RPBE-D3//r2SCAN+rVV10 run on HNMe2 adsorbed on α-cristobalite SiO2(101) with 4.9 OCH3 per nm², not dissociated, surface concentration 0.61E14 cm-2 (remark: not checked against measurements; distant slab atoms move, so it may depend on the cell's size) finished: adsorption energy, negative when adsorption is favourable = -0.38 eV
r2SCAN ΔSCF on r2SCAN+rVV10 geometries run on fluorinated wurtzite ZnO(10-10), with 11.9 F per nm², surface Zn atom (bonded to 3 O and 2 F; 1.4 Å below the adsorbate-free surface's top heavy atom) beside intact adsorbed EtSH, coverage 0.75 per nm² (remark: its lab check passed, but had no case like this; the surface is metastable, as it has a lower form; its calibration, in a metal, may not carry over; a bond of the surface opens) finished: BE(Zn 2p3/2) relative to E_vac of the surface prior to adsorption (single-line experimental calibration) = 1028.03 eV